Computed values

Task: estimate the HSE06 on r²SCAN geometries result for a Zn atom (neighbours O at 1.91, 1.98 and 2.01 Å; H at 1.74 Å; nearest metal Ga at 2.91 Å; 1.74 Å from the defect) at an O vacancy holding two H (charge +2; as one H on metal and a hydroxyl; the missing O was bonded to 2 In, 1 Ga and 1 Zn; nearest metals In at 2.0 Å, Zn at 2.1 Å, Ga at 2.3 Å, In at 2.8 Å and Zn at 3.2 Å) in amorphous InGaZnO4 (remark: such values missed their lab check; a learned potential made the glass; the sign means little, as η is near 1).
Answer: C_Q (e²qQ/h) of ⁶⁷Zn -18.1 MHz and ηQ 0.87